First-principles data

DFT-HSE06 predicts that ZnCaP2 (P21/m) (wavelength: 248) has a HSE06 refractive index at 248 nm of 3.13 and a birefringence at 248 nm from the HSE06 band structure of 0.301.
DFT-HSE06 gives Al4GeSiTe2 (I-42m) (wavelength: 248) a HSE06 refractive index at 248 nm of 2.86 and a birefringence at 248 nm from the HSE06 band structure of 0.041.